1. RbKNb2O6 (R3m): MACE-MPA-0 (machine-learned potential) single-crystal elastic constant C11 171.9 GPa, single-crystal elastic constant C12 61.56 GPa, single-crystal elastic constant C13 36.43 GPa, single-crystal elastic constant C33 185.9 GPa, single-crystal elastic constant C44 22.97 GPa
2. IBrCl2 (Cm): LDA highest Gamma-point phonon wavenumber of the calculated cell 297.5 cm⁻¹
3. VMoNi10 (P-1): MS2 (remark: doubtful: it includes the strain energy of another functional's geometry) formation energy -0.1 eV/atom
4. SrZrAs2O8 (C2/m), at 4 GPa: HSE06 computed electronic band gap 5.6 eV
5. Cu2ZnSnSe4 (I-42m): HSE06 computed min. direct gap 0.710 eV [lab value: Cu2ZnSnSe4 (I-4): band gap 1.05 eV (single crystal, electrolyte electroreflectance)]
6. LiAlC (F-43m): SCAN harmonic average of the effective mass of holes over crystal directions 0.420 m_0
7. Ni3O4 (Cmmm): HSE06 (remark: not the ground state; doubtful: it relaxed to a cell whose proportions differ from the given one's by over 8%) formation energy -0.6 eV/atom
8. LiBeP (P6_3/mmc): PBEsol single-crystal elastic constant C13 15.98 GPa, single-crystal elastic constant C33 49.20 GPa, single-crystal elastic constant C44 27.22 GPa, Poisson's ratio (Voigt–Reuss–Hill average) 0.185, vL (polycrystal) 7.911 km s⁻¹, vt (polycrystal) 4.918 km s⁻¹
9. NaLiS (P42/mmc): PBEsol formation energy -1.1 eV/atom
10. Sr5CdO6 (C2/m): MACE-MPA-0 (machine-learned potential) formation energy -2.6 eV/atom
11. Ti2SiPTe2 (P-4m2), on the lattice of Hf2SiPTe2: HSE06+D3(BJ) lowest optical phonon frequency at Γ (imaginary shown as negative) 70.00 cm⁻¹
12. LuAuGe (P6_3mc), +2% uniaxial strain along [1-100]: r2SCAN computed electronic band gap 0.0 eV